DFT results

According to r2SCAN meta-GGA, a (110)-oriented surface of Co4PtNi4 (I4/mmm) (21.2 Å film) (remark: doubtful: the run may have ended in a false, metastable or unconverged electronic or spin state) has a density of states within about 0.2 eV of the Fermi energy of 0.832 states/eV per atom and a spin polarization ratio near the Fermi energy of -64.20 %.
At the DFT (PBEsol) level, a (110)-oriented surface of HfPdCu (P4/mmm) (7.1 Å film) shows a work function Φ of 4.33 eV.
According to r2SCAN meta-GGA, a neutral Zr vacancy in Zr4AlAs (P4/mcc) (24-atom cell) has an average outward breathing displacement of the defect's nearest neighbours of -0.105 Å and a maximum change in position of a host atom of 0.200 Å.
At the DFT (PBEsol) level, Co4Ru3Ni (P-4m2) shows a density of states within about 0.4 eV of the Fermi energy of 1.410 states/eV per atom, a spin polarization ratio near the Fermi energy of -16.18 % and a largest on-site spin moment of 1.077 Bohr magnetons.
At the DFT (PBEsol) level, a Se-on-Br substitution in Cs2LiIrBr6 (P-3m1) (1 in 18) shows a ΔE_sub of 1.82 eV.
According to BEEF-vdW, NbWC2 (Imm2) has a density of states within about 0.4 eV of the Fermi energy of 0.522 states/eV per atom.
According to BEEF-vdW, RuBiO4 (P21/c) (remark: doubtful: it includes the strain energy of another functional's geometry) has a ΔH_f of -1.07 eV/atom.
According to MS-PBEl, a W-on-Ga substitution in B2 CoGa (1 in 16) (remark: doubtful: it includes the strain energy of another functional's geometry) has a ΔE_sub of 0.37 eV.
At the PET-OMat-S (machine-learned potential) level, FeCoB2 (Amm2) shows a Debye temperature Θ_D from the average sound velocity of 746.6 K.
At the DFT (PBEsol) level, a (110)-oriented surface of MoMnFeGa (F-43m) (6.1 Å film) shows a magnetization M of 0.52 μB per atom.
At the r2SCAN meta-GGA level, the neutral O vacancy in FeCuO3 (R-3) (40-atom cell) (remark: not the ground state) shows a calculated energy separation between the highest filled and lowest empty states of 0.000 eV.
At the HISS level, a (11-20)-oriented surface of Mg2YPd4Al (R-3m) (6.8 Å film) shows a work function Φ of 3.87 eV.